{"formula": "baddeleyite-type hafnium dioxide", "case": "Ta–Lu complex (Ta(Hf)–Lu(Hf)), charge -1, spin 1/2, about C1 symmetry, nucleus: Hf with 7 O at 2.01 to 2.27 Å, 3.39 Å from the atom with the most spin", "xc": "HSE", "remark": "hardly checked against measurements for such a metal; the isotropic part lacks core polarization", "¹⁷⁷Hf Fermi contact hyperfine interaction [MHz]": 4.77, "¹⁷⁷Hf anisotropic hyperfine parameter b (A∥ = a + 2b) [MHz]": 0.59}